Calculated properties

## YPtCu4 (F-43m), neutral Pt vacancy, 24-atom cell
PBE+rVV10L results
density of electronic states g(E) within roughly 0.4 eV on either side of the Fermi level: 0.465 states/eV per atom

## Ta2CaPbO6 (I-42m, tetragonal), N_{O} (2-fold site), 16.7% N
DFT-PBEsol results
density of electronic states g(E) within roughly 0.4 eV on either side of the Fermi level: 0.237 states/eV per atom

## WGe (P213, cubic)
DFT-r2SCAN results
density of electronic states g(E) within roughly 0.4 eV on either side of the Fermi level: 0.561 states/eV per atom

## NiPtGe2(1 0 0) slab (Pmn21, orthorhombic), 7.1 Å film
DFT (LDA) results
density of electronic states g(E) within roughly 0.4 eV on either side of the Fermi level: 0.488 states/eV per atom

## SnKO3 (P4mm, tetragonal), Pb_{Sn}, 25% Pb
DFT-PBEsol results
remark: doubtful
density of electronic states g(E) within roughly 0.4 eV on either side of the Fermi level: 0.738 states/eV per atom

## MnB2 (P6/mmm), neutral C interstitial, 24-atom cell
DFT-r2SCAN results
remark: not the ground state
density of electronic states g(E) within roughly 0.4 eV on either side of the Fermi level: 0.371 states/eV per atom
spin polarization near the Fermi level: 7.92 %
total spin magnetic moment of the cell: 16.07 μB
max. atomic spin moment ms: 2.359 μB

## B2NAs (Cm, monoclinic)
DFT-PBEsol results
density of electronic states g(E) within roughly 0.4 eV on either side of the Fermi level: 0.051 states/eV per atom

## beta-Pd3Mg
DFT-PBE results
density of electronic states g(E) within roughly 0.4 eV on either side of the Fermi level: 0.843 states/eV per atom

## B20 NiSi (P213, cubic), Bi_{Si}, 12.5% Bi
LAK results
density of electronic states g(E) within roughly 0.4 eV on either side of the Fermi level: 0.382 states/eV per atom

## Ga2Al2Eu (I4/mmm, tetragonal)
DFT-PBEsol results
density of electronic states g(E) within roughly 0.4 eV on either side of the Fermi level: 0.734 states/eV per atom
spin polarization near the Fermi level: 49.88 %
max. atomic spin moment ms: 6.719 μB

## CuBaP (P63/mmc, hexagonal), neutral H_{i}, 24-atom cell
DFT (LDA) results
density of electronic states g(E) within roughly 0.4 eV on either side of the Fermi level: 0.241 states/eV per atom

## SnSi3Ge2C2 (Cm)
DFT-PBE results
density of electronic states g(E) within roughly 0.4 eV on either side of the Fermi level: 0.142 states/eV per atom

## antifluorite SnMg2, neutral Vac_{Mg}, 24-atom cell
SCAN results
density of electronic states g(E) within roughly 0.4 eV on either side of the Fermi level: 0.235 states/eV per atom

## NbMoS4 (P-6m2, hexagonal), neutral Vac_{S} (next to 3 Nb), 24-atom cell
GFN1-xTB (tight binding) results
density of electronic states g(E) within roughly 0.4 eV on either side of the Fermi level: 0.437 states/eV per atom

## SiC (Pm, monoclinic), N_{C} (site 2 of 6), 1 in 12
DFT-PBE results
density of electronic states g(E) within roughly 0.4 eV on either side of the Fermi level: 0.037 states/eV per atom

## AlTi3O6 (R3, rhombohedral)
DFT-PBEsol results
density of electronic states g(E) within roughly 0.4 eV on either side of the Fermi level: 0.561 states/eV per atom
alloy formation enthalpy from the R-3c parent compounds Al2O3 and Ti2O3: 75.08 meV per atom

## ZrN (P63/mmc, hexagonal), P_{N}, 25% P
DFT-PBE results
density of electronic states g(E) within roughly 0.4 eV on either side of the Fermi level: 0.434 states/eV per atom

## SnSi3Ge3C (Cm, monoclinic)
GFN1-xTB (tight binding) results
density of electronic states g(E) within roughly 0.4 eV on either side of the Fermi level: 0.161 states/eV per atom

## InAl3 (I4/mmm, tetragonal), Ge_{In}, 1 in 9
DFT-PBEsol results
remark: doubtful
density of electronic states g(E) within roughly 0.4 eV on either side of the Fermi level: 0.388 states/eV per atom

## Ge2SiC (Cm)
SCAN results
density of electronic states g(E) within roughly 0.4 eV on either side of the Fermi level: 0.060 states/eV per atom

## Mo2Ta3C5 (C2/m, monoclinic)
DFT (LDA) results
density of electronic states g(E) within roughly 0.4 eV on either side of the Fermi level: 0.383 states/eV per atom

## Ge3Si2C (P3m1, trigonal), Ga_{Si} (next to 4 Ge), 1 in 8
DFT-r2SCAN results
density of electronic states g(E) within roughly 0.4 eV on either side of the Fermi level: 0.124 states/eV per atom

## Cu2Al3 (P-1)
DFT-PBEsol results
density of electronic states g(E) within roughly 0.4 eV on either side of the Fermi level: 0.321 states/eV per atom

## Ti3Hf (P4/mmm, tetragonal)
DFT-r2SCAN results
density of electronic states g(E) within roughly 0.4 eV on either side of the Fermi level: 1.547 states/eV per atom